DFT results

crystal; symmetry; functional; Re ε_r at 633 nm wavelength; imaginary part of the dielectric function at 633 nm
NbV4In intermetallic; F-43m; r²SCAN; -2.4; 25
barium silver zinc antimonide (Ba3Ag2Zn2Sb4); P-3m1; r2SCAN+rVV10; 17; 19